Calculations on PtCu6 (R-3m) with r2SCAN meta-GGA yield a formation energy of -0.05 eV per atom.
With r2SCAN meta-GGA, we obtain for TbRu3B2 (P6/mmm) an average Bader volume per Tb atom of 15.3 Å^3, an average Bader volume per Ru atom of 15.7 Å^3 and an average Bader volume per B atom of 8.0 Å^3.
With r2SCAN meta-GGA, we obtain for ordered Ge$_{0.4375}$Si$_{0.5625}$ (P1) a distance to the convex hull of 9 meV atom⁻¹, a cohesive energy (E$_{coh}$) of 4.31 eV per atom and a crystallographic density D$_x$ of 3.73 g cm⁻³.
With r2SCAN meta-GGA, we obtain for intermetallic Ca$_3$Ag$_2$In (Cmmm) an atomic volume of 26.1 Å³/atom.
Calculations on RbLiHfS3 (Cmcm) with r²SCAN shifted to the HSE06 gap yield an index of refraction for a-polarized light (589 nm) of 2.67, a refractive index for 589 nm light polarised parallel to the b-axis of 2.30 and a n (E ∥ c, λ = 589 nm) of 2.56.
Calculations on B2 HoHg with r2SCAN meta-GGA yield a 5d-projected local density of states at the Fermi level per eV per holmium atom of 0.97 and a 5d-projected local density of states at the Fermi level per eV per mercury atom of 0.034.
Calculations on La$_2$Ir$_2$AsPO$_2$ (P4mm) with r2SCAN meta-GGA yield an arsenic 4s occupation number per atom of 1.6, a barycentre of the filled part of the As 4s band referenced to the Fermi energy of -12.53 eV, an arsenic 4p occupation number per atom of 3.5, a barycentre of the filled part of the As 4p band referenced to the Fermi energy of -4.91 eV, a phosphorus 3p occupation number per atom of 3.4 and a barycentre of the filled part of the P 3p band referenced to the Fermi energy of -5.30 eV.
Calculations on barium gallium iodide (Ba$_6$GaI$_5$) (C2/m) with r²SCAN+rVV10 yield a plasma frequency of 2.55 eV, a v$_F$,rms of 5.12 ×10⁵ m/s, an electrical resistivity times electron MFP of 39.5 ×10⁻¹⁶ Ω m², a ħω_p,min of 2.30 eV, a maximum plasma energy ħω_p of 2.72 eV and a figure of merit ρλ along the optimal transport axis of 35.3 ×10⁻¹⁶ Ω m².